First-principles data

[HSE06-D3(BJ)//r2SCAN+rVV10] a-SiO2, 1.4 free OH per square nanometre, reaction Si* + Hhfac(g) → Si(hfac)* + H* (on O) at a top Si atom (originally bonded to 4 O), 1.45 nm² slab cell (remark: not checked against measurements; a state may be metastable; one patch of a glass that a learned potential made; the site is in a strained three-membered ring; the surface is metastable, as it has a lower form): energy of reaction for ligand uptake = -1.41 eV
[harmonic transition-state theory on RPBE//rev-vdW-DF2] reaction Ir(Me-amd)(CO)* → Ir(Me-amd)* + CO* on Ir(111), Me-amd: N,N'-dimethylacetamidinate: log10 of the forward rate constant in s⁻¹ at 200 °C = 13.0, log10 of the forward rate constant in s⁻¹ at 300 °C = 13.1, log10 of the forward rate constant in s⁻¹ at 400 °C = 13.1, log10 k_b (s⁻¹ per site, unit coverages) at 300 °C = 4.6
[harmonic transition-state theory on r2SCAN+rVV10//rev-vdW-DF2] reaction NH* + O* → OH* + N* on Si-terminated MnP-type RhSi(011) (axes b < a < c) (remark: the same calculation in rev-vdW-DF2 missed its lab check on barriers; a lower minimum lies just before the saddle): log10 of the forward rate constant in s⁻¹ at 200 °C, per site at unit coverages = 13.0, log10 of the forward rate constant in s⁻¹ at 300 °C, per site at unit coverages = 13.1, log10 of the forward rate constant in s⁻¹ at 400 °C, per site at unit coverages = 13.1
[ωB97M-V//ωB97X-D3(BJ)] gas-phase dissociation CH2=C=O⁺ → CO⁺ + CH2, parent molecule: ketene (remark: not checked against measurements; unsure, as CCSD(T) disagrees): energy change on dissociation at 0 K = 8.08 eV